Simulation summary

## Ho3CrB7 (space group Cmcm)
DFT-r2SCAN results
intraband plasma frequency: 1.99 eV
v_F,rms: 3.26 ×10⁵ m/s
ρλ: 43.5 ×10⁻¹⁶ Ω m²
smallest principal plasma frequency: 0.79 eV
largest principal plasma frequency: 3.10 eV
best-axis ρλ: 19.3 ×10⁻¹⁶ Ω m²

## LaMgNiGe2 (space group P4/nmm)
DFT-r2SCAN results
intraband plasma frequency: 3.70 eV
v_F,rms: 5.58 ×10⁵ m/s
ρλ: 21.6 ×10⁻¹⁶ Ω m²
smallest principal plasma frequency: 1.78 eV
largest principal plasma frequency: 4.36 eV
best-axis ρλ: 16.0 ×10⁻¹⁶ Ω m²

## Sc2NiAg (space group P4/mmm)
DFT-r2SCAN results
intraband plasma frequency: 5.43 eV
v_F,rms: 5.27 ×10⁵ m/s
ρλ: 9.19 ×10⁻¹⁶ Ω m²
smallest principal plasma frequency: 5.39 eV
largest principal plasma frequency: 5.46 eV
best-axis ρλ: 9.16 ×10⁻¹⁶ Ω m²

## BaThTe4 (space group C2/m)
r²SCAN+rVV10 results
intraband plasma frequency: 3.07 eV
v_F,rms: 12.2 ×10⁵ m/s
ρλ: 63.3 ×10⁻¹⁶ Ω m²
smallest principal plasma frequency: 0.07 eV
largest principal plasma frequency: 5.32 eV
best-axis ρλ: 21.1 ×10⁻¹⁶ Ω m²

## ZrCuZn3 (space group P21/m)
DFT-r2SCAN results
intraband plasma frequency: 3.61 eV
v_F,rms: 4.33 ×10⁵ m/s
ρλ: 17.5 ×10⁻¹⁶ Ω m²
smallest principal plasma frequency: 2.93 eV
largest principal plasma frequency: 4.57 eV
best-axis ρλ: 11.2 ×10⁻¹⁶ Ω m²

## ScTi3Fe8 (space group R3m)
DFT-r2SCAN results
intraband plasma frequency: 3.43 eV
v_F,rms: 3.41 ×10⁵ m/s
ρλ: 15.3 ×10⁻¹⁶ Ω m²
smallest principal plasma frequency: 3.34 eV
largest principal plasma frequency: 3.47 eV
best-axis ρλ: 14.9 ×10⁻¹⁶ Ω m²

## NbNi9Sn2 (space group P4/mmm)
DFT-r2SCAN results
intraband plasma frequency: 1.94 eV
v_F,rms: 2.23 ×10⁵ m/s
ρλ: 31.0 ×10⁻¹⁶ Ω m²
smallest principal plasma frequency: 1.12 eV
largest principal plasma frequency: 2.24 eV
best-axis ρλ: 24.0 ×10⁻¹⁶ Ω m²

## LaCoIr (space group C2/m)
DFT-r2SCAN results
intraband plasma frequency: 2.13 eV
v_F,rms: 2.57 ×10⁵ m/s
ρλ: 30.3 ×10⁻¹⁶ Ω m²
smallest principal plasma frequency: 1.88 eV
largest principal plasma frequency: 2.31 eV
best-axis ρλ: 26.1 ×10⁻¹⁶ Ω m²

## La2RhIr (space group P21/m)
DFT-r2SCAN results
intraband plasma frequency: 2.64 eV
v_F,rms: 4.52 ×10⁵ m/s
ρλ: 34.2 ×10⁻¹⁶ Ω m²
smallest principal plasma frequency: 2.27 eV
largest principal plasma frequency: 3.18 eV
best-axis ρλ: 25.6 ×10⁻¹⁶ Ω m²

## La2Ni4CuAs3 (space group P-4m2)
DFT-r2SCAN results
intraband plasma frequency: 3.16 eV
v_F,rms: 3.70 ×10⁵ m/s
ρλ: 19.4 ×10⁻¹⁶ Ω m²
smallest principal plasma frequency: 1.77 eV
largest principal plasma frequency: 3.66 eV
best-axis ρλ: 14.5 ×10⁻¹⁶ Ω m²

## Au3Ga2Bi2 (space group C2/m)
DFT-r2SCAN results
intraband plasma frequency: 4.69 eV
v_F,rms: 9.16 ×10⁵ m/s
ρλ: 21.6 ×10⁻¹⁶ Ω m²
smallest principal plasma frequency: 3.90 eV
largest principal plasma frequency: 5.67 eV
best-axis ρλ: 15.5 ×10⁻¹⁶ Ω m²

## ScMgPd (space group P-62m)
DFT-r2SCAN results
intraband plasma frequency: 3.16 eV
v_F,rms: 2.94 ×10⁵ m/s
ρλ: 16.6 ×10⁻¹⁶ Ω m²
smallest principal plasma frequency: 2.46 eV
largest principal plasma frequency: 4.23 eV
best-axis ρλ: 8.91 ×10⁻¹⁶ Ω m²

## Pt6CuGa (space group Fm-3m)
DFT-r2SCAN results
intraband plasma frequency: 4.69 eV
v_F,rms: 3.45 ×10⁵ m/s
ρλ: 8.45 ×10⁻¹⁶ Ω m²

## LaGaN (space group Cmcm)
DFT-r2SCAN results
intraband plasma frequency: 4.07 eV
v_F,rms: 7.11 ×10⁵ m/s
ρλ: 22.5 ×10⁻¹⁶ Ω m²
smallest principal plasma frequency: 1.74 eV
largest principal plasma frequency: 5.08 eV
best-axis ρλ: 14.9 ×10⁻¹⁶ Ω m²

## LaRh2Si2 (space group I4/mmm)
DFT-r2SCAN results
intraband plasma frequency: 4.06 eV
v_F,rms: 4.70 ×10⁵ m/s
ρλ: 15.8 ×10⁻¹⁶ Ω m²
smallest principal plasma frequency: 3.45 eV
largest principal plasma frequency: 5.07 eV
best-axis ρλ: 11.0 ×10⁻¹⁶ Ω m²

## Mg2ZnAl2 (space group P4/mbm)
DFT-r2SCAN results
intraband plasma frequency: 6.19 eV
v_F,rms: 9.60 ×10⁵ m/s
ρλ: 13.2 ×10⁻¹⁶ Ω m²
smallest principal plasma frequency: 5.70 eV
largest principal plasma frequency: 7.07 eV
best-axis ρλ: 10.7 ×10⁻¹⁶ Ω m²